| compound | case | method | remark | result |
|---|---|---|---|---|
| β-Ga2O3 (C2/m) with W on 2.5% of the Ga sites (9.5×10²⁰ cm⁻³) | periodic array of neutral dopants, site beside 6 O, at the undoped r2SCAN lattice, no spin-orbit coupling | r2SCAN | not checked against measurements; dopant states pin the Fermi level, so the carrier count is an estimate | Fermi level relative to the conduction band minimum 0.405 eV |
| β-Ga2O3 (C2/m) with F on 2.78% of the O sites (1.6×10²¹ cm⁻³) | periodic array of neutral dopants, site beside 3 Ga (1 of them tetrahedral), at the undoped r2SCAN lattice, site symmetry m, no spin-orbit coupling | HSE06 on r2SCAN geometries | not checked against measurements; another form is close in energy, and other methods may prefer it | Fermi level relative to the conduction band minimum 1.414 eV |
| Se-substituted GaAs (F-43m, 1.56% Se occupancy on the As site, 3.4×10²⁰ cm⁻³) | without spin-orbit coupling, periodic arrangement of neutral dopant atoms, undoped bulk r2SCAN cell dimensions | LAK on r2SCAN geometries | not checked against measurements; the sampled k-points may miss some valleys | Fermi level relative to the conduction band minimum 0.520 eV |
| Si-substituted InAs (F-43m, 3.7% Si occupancy on the In site, 6.6×10²⁰ cm⁻³) | neutral dopants in a periodic supercell, lattice constants fixed at the undoped r2SCAN+rVV10 values, without SOC | TASK on r2SCAN geometries | not checked against measurements; the sampled k-points may miss some valleys | Fermi level position above the CBM (pristine host, same electron density, compensating jellium) 1.288 eV |